Computed values

Calculations on 80-nm-thick germanium film containing 2×10²⁰ phosphorus atoms/cm³ on a wafer with 5×10¹⁷ gallium atoms/cm³ after heat treatment at 650 °C for 1300 seconds with VASP (LDA) yield an electrically active impurity concentration at the surface of 3.31 10¹⁹ cm⁻³.